First-principles data

Zn₃CdTe₄ (No. 160) was studied in HSE, where its V/N equals 31 A^3/atom.

Within mBEEF, FeMn₃Ni₄ (No. 139) is found to have a net spin moment of 2.2 μB per atom.